Computed values

formula	space group	theory	cell volume per atom [Å^3/atom]
MgNbO3	No. 161	DFT-HSE06	11.1
HoLaO5S2Ti2	No. 107	r2SCANh	15.3